We ran r²SCAN with HSE06 band edges on La on In's site in InAl3As4 (P-43m) (an ordered alloy, with the pure elements as reservoirs) (remark: not checked against measurements) and found that its formation energy for EF in the middle of the band gap is -0.28 eV and its q minimizing the formation energy E_f(q) at EF = Eg/2 above the VBM is 0.00 e.

When Ag at an interstitial site in B3 AlSb (Δμi = 0 for all elements, relative to the elemental phases) is calculated with HSE06 (remark: a lower state may be missing; not checked against measurements), the formation energy for EF in the middle of the band gap is 1.33 eV, the q minimizing the formation energy E_f(q) at EF = Eg/2 above the VBM is 1 e, the defect formation energy ΔHD,q (q = +1, EF = EV) is 0.46 eV and the defect formation energy ΔHD,q (q = 0, EF = EV) is 1.82 eV.

We ran HSE06 on Pd at an interstitial site in c-BP (Δμi = 0 for all elements, relative to the elemental phases) (remark: a lower state may be missing; a hybrid suits this metal reservoir poorly; not checked against measurements) and found that its formation energy for EF in the middle of the band gap is 5.35 eV, its q minimizing the formation energy E_f(q) at EF = Eg/2 above the VBM is 0.00 e, its defect formation energy ΔHD,q (q = +1, EF = EV) is 5.18 eV and its defect formation energy ΔHD,q (q = 0, EF = EV) is 5.35 eV.

We ran HSE06 on interstitial Ag in CaF2 (Fm-3m) (with the pure elements as reservoirs) (remark: a lower state may be missing; not checked against measurements) and found that its formation energy for EF in the middle of the band gap is 3.30 eV, its q minimizing the formation energy E_f(q) at EF = Eg/2 above the VBM is 1 e, its defect formation energy ΔHD,q (q = +2, EF = EV) is -2.98 eV and its defect formation energy ΔHD,q (q = +1, EF = EV) is -1.42 eV.

When Te incorporated on the As sublattice in cubic BAs (F-43m) (Δμi = 0 for all elements, relative to the elemental phases) is calculated with rev-vdW-DF2 with HSE06 band edges (remark: not checked against measurements), the formation energy for EF in the middle of the band gap is 2.31 eV and the q minimizing the formation energy E_f(q) at EF = Eg/2 above the VBM is 1 e.

We ran r²SCAN+rVV10 with HSE06 band edges on Ir incorporated on the Mo sublattice in 2H-MoTe2 (P63/mmc) (Δμi = 0 for all elements, relative to the elemental phases) (remark: not checked against measurements) and found that its formation energy for EF in the middle of the band gap is 1.70 eV and its q minimizing the formation energy E_f(q) at EF = Eg/2 above the VBM is 0.00 e.

When interstitial As in MgZn3Se4 (P-43m) (an ordered alloy, with the pure elements as reservoirs) is calculated with rev-vdW-DF2 with HSE06 band edges (remark: a lower state may be missing; not checked against measurements), the formation energy for EF in the middle of the band gap is 2.76 eV and the q minimizing the formation energy E_f(q) at EF = Eg/2 above the VBM is 1 e.

When Bi incorporated on the Se sublattice in zinc-blende ZnSe (F-43m) (Δμi = 0 for all elements, relative to the elemental phases) is calculated with rev-vdW-DF2 with HSE06 band edges (remark: not checked against measurements), the formation energy for EF in the middle of the band gap is 3.13 eV and the q minimizing the formation energy E_f(q) at EF = Eg/2 above the VBM is 0.00 e.

When C incorporated on the S sublattice in ordered ZnSe0.25S0.75 (P-43m) (ordered compound, μi set to the pure elements) is calculated with rev-vdW-DF2 with HSE06 band edges (remark: not checked against measurements), the formation energy for EF in the middle of the band gap is 5.30 eV and the q minimizing the formation energy E_f(q) at EF = Eg/2 above the VBM is -1 e.

We ran rev-vdW-DF2 with HSE06 band edges on Ti at an interstitial site in ordered Ga0.75Al0.25P (P-43m) (ordered compound, μi set to the pure elements) (remark: a lower state may be missing; not checked against measurements) and found that its formation energy for EF in the middle of the band gap is 1.91 eV and its q minimizing the formation energy E_f(q) at EF = Eg/2 above the VBM is 1 e.

We ran HSE06 on Cr on Zr's site in PbZrO3 (Pbam) (with the pure elements as reservoirs) (remark: a hybrid suits this metal reservoir poorly; not checked against measurements) and found that its formation energy for EF in the middle of the band gap is 4.43 eV, its q minimizing the formation energy E_f(q) at EF = Eg/2 above the VBM is -1 e, its defect formation energy ΔHD,q (q = +2, EF = EV) is 4.56 eV, its defect formation energy ΔHD,q (q = +1, EF = EV) is 4.84 eV, its defect formation energy ΔHD,q (q = 0, EF = EV) is 5.54 eV and its defect formation energy ΔHD,q (q = -1, EF = EV) is 6.39 eV.

We ran HSE06 on Br incorporated on the S sublattice in stibnite Sb2S3 (Pnma) (Wyckoff 4c, CN = 3 (Sb), d_avg = 2.75 Å, μi = μi(elemental phase)) (remark: not checked against measurements) and found that its formation energy for EF in the middle of the band gap is -0.37 eV, its q minimizing the formation energy E_f(q) at EF = Eg/2 above the VBM is 1 e, its defect formation energy ΔHD,q (q = +1, EF = EV) is -1.29 eV and its defect formation energy ΔHD,q (q = -1, EF = EV) is 1.67 eV.

When Be incorporated on the Al sublattice in ordered Ga0.5Al0.5Sb (P-4m2) (ordered compound, μi set to the pure elements) is calculated with rev-vdW-DF2 with HSE06 band edges (remark: not checked against measurements), the formation energy for EF in the middle of the band gap is 0.43 eV and the q minimizing the formation energy E_f(q) at EF = Eg/2 above the VBM is -1 e.

When C incorporated on the Si sublattice in zircon (ZrSiO4) (Δμi = 0 for all elements, relative to the elemental phases) is calculated with r²SCAN with HSE06 band edges (remark: not checked against measurements), the formation energy for EF in the middle of the band gap is 6.34 eV and the q minimizing the formation energy E_f(q) at EF = Eg/2 above the VBM is 0.00 e.

We ran HSE06 on Mn at an interstitial site in WO3 (P21/c) (Δμi = 0 for all elements, relative to the elemental phases) (remark: a lower state may be missing; a hybrid suits this metal reservoir poorly; not checked against measurements) and found that its formation energy for EF in the middle of the band gap is -4.75 eV, its q minimizing the formation energy E_f(q) at EF = Eg/2 above the VBM is 2 e, its defect formation energy ΔHD,q (q = +4, EF = EV) is -10.65 eV, its defect formation energy ΔHD,q (q = +3, EF = EV) is -9.41 eV, its defect formation energy ΔHD,q (q = +2, EF = EV) is -7.92 eV and its defect formation energy ΔHD,q (q = +1, EF = EV) is -4.78 eV.

When Er incorporated on the Sr sublattice in tausonite (TiSrO3) (Δμi = 0 for all elements, relative to the elemental phases) is calculated with rev-vdW-DF2 with HSE06 band edges (remark: the guest's 4f shell is frozen; not checked against measurements), the formation energy for EF in the middle of the band gap is -1.44 eV and the q minimizing the formation energy E_f(q) at EF = Eg/2 above the VBM is 1 e.